Calculated properties

SrLaAuIn (space group No. 216) | r2SCAN meta-GGA | states at the Fermi level: 0.77 per eV per atom
Cs2Be2AsP (space group Cm) | r²SCAN+rVV10 | field gradient Vzz (As): 4.11 ×10²¹ V/m² | field gradient's asymmetry (As): 0.77 | quadrupole coupling size (As): 30.9 MHz | highest NQR line (As): 16.9 MHz | field gradient Vzz (P): 1.96 ×10²¹ V/m² | field gradient's asymmetry (P): 0.45
MgZr4Rh (space group P4/mmm) | r2SCAN meta-GGA | formation energy: -0.29 eV/atom
Zr6FeZn2 (space group P-62m) | r2SCAN meta-GGA (remark: metallic, and in good metals electrons carry most of the heat) | bulk over shear modulus: 2.86 | longitudinal sound speed: 4.57 km/s | transverse sound speed: 2.23 km/s | mean sound speed: 2.50 km/s | Debye temperature: 276 K | minimum lattice thermal conductivity: 0.69 W/(m K)
AcNiPuS4 (space group No. 2) | r2SCAN meta-GGA | formation energy: -1.76 eV/atom
Ag8InSn2 (space group No. 12) | r2SCAN meta-GGA | nearest neighbours (Ag–Ag): 2.73 Å | nearest neighbours (Ag–In): 2.78 Å | nearest neighbours (Ag–Sn): 2.81 Å
RbNa3Pa4O12 (space group No. 204) | r2SCAN meta-GGA | mean Bader basin volume (Rb): 20.7 Å³ | mean Bader basin volume (Na): 9.1 Å³ | mean Bader basin volume (Pa): 15.8 Å³ | mean Bader basin volume (O): 15.9 Å³
LaPtGa6 (space group No. 123) | r2SCAN meta-GGA | states at the Fermi level: 0.30 per eV per atom
CoAuO2 (space group No. 194) | HSE06 hybrid DFT | calculated least direct gap: 2.32 eV | calculated band gap with spin-orbit coupling: 1.28 eV | calculated least direct gap with spin-orbit coupling: 2.15 eV
RbFePaO4 (space group No. 74) | r²SCAN+U | calculated least direct gap: 2.76 eV | calculated band gap with spin-orbit coupling: 2.68 eV
ScHf3Pd4 (space group No. 6) | r2SCAN meta-GGA | field gradient Vzz (Sc): 2.55 ×10²¹ V/m² | field gradient's asymmetry (Sc): 0.82 | quadrupole coupling size (Sc): 13.6 MHz | highest NQR line (Sc): 2.70 MHz
Hf3Ir2PdAl3 (space group P-62m) | r2SCAN meta-GGA | absorption of a small sphere in water (400 to 700 nm): 12 μm²/μm³ | absorption of a small sphere in water (700 to 1350 nm): 4.4 μm²/μm³
KCr3S5 (space group No. 12) | r2SCAN meta-GGA | gap slope with pressure: -22.0 meV/GPa | calculated gap slope with log volume: 1.22 eV | calculated least direct gap slope with log volume: 1.06 eV | log moment slope with log volume: 0.30 | hydrostatic bulk modulus: 55.4 GPa
Mg5Au6Sn (space group No. 65) | r2SCAN meta-GGA | mean Bader basin volume (Mg): 5.7 Å³ | mean Bader basin volume (Au): 28.0 Å³ | mean Bader basin volume (Sn): 20.2 Å³
MnIF (space group No. 14) | r²SCAN+U+rVV10 shifted to the HSE06 gap | refractive index at long wavelengths: 1.94 | electronic permittivity: 3.78 | refractive index at 589 nm: 2.00 | birefringence at long wavelengths: 0.034 | birefringence at 589 nm: 0.038 | Abbe number: 25
Na2PbMnCl6 (space group No. 146) | r²SCAN+U+rVV10 | field gradient Vzz (Pb): 3.25 ×10²¹ V/m² | field gradient's asymmetry (Pb): 0.01 | field gradient Vzz (Mn): 0.152 ×10²¹ V/m² | field gradient's asymmetry (Mn): 0.00 | quadrupole coupling size (Mn): 1.21 MHz | highest NQR line (Mn): 0.363 MHz